Computed values

Task: estimate the DFT-PBEsol result for HfZrTi3MoN6 in Cm.
Answer: formation energy -1.68 eV per atom

Task: estimate the revPBE result for NiCuSi in F-43m.
Answer: formation energy -0.02 eV per atom